Computed values

At the optB86b-vdW level, parallel-stacked bilayer InSe switched from AbbA BccB to AbbA CaaC by interlayer sliding (compressive normal stress of 2 GPa across the layers, letters run bottom to top, capital letters denote anions) (remark: not checked against measurements; sensitive to the choice of valence shells) shows an interlayer slip barrier of 43.76 meV per unit cell, an interlayer slip barrier per unit interface area of 3.123 meV Å⁻² and an interlayer shear strength of 675 MPa.